Cs5BrF4 [C2/m] by r2SCAN+rVV10 → density of states effective mass for electrons 0.42 m_0, effective density of states in the conduction band at 300 K 6.9e+18 per cm³, energy difference between the first and second conduction bands 0.83 eV, m_h* 3.1 m_0, density of states effective mass of holes 8.3 m_0, 300 K effective density of valence-band states N_V 6e+20 per cm³
K-Li-Lu-Bi compound K2LiLuBi2 [Ibam] by r2SCAN+rVV10 → cell volume per atom 34.9 Å3/atom
CsEuTaS4 (cesium europium tantalum sulfide) [P2_1/m] by r2SCAN+rVV10 → number of electrons in occupied 3p states per S atom 4.6, sulfur 3p band centre (filled states only, valence band top at zero) -3.78 eV
Li3RuCl8 [C222] by r2SCAN shifted to the HSE06 gap → refractive index n along [100] at λ = 589 nm 2.49, real part of the refractive index for E ∥ b at 589 nm 2.02, RI at 589 nm (along c) 1.15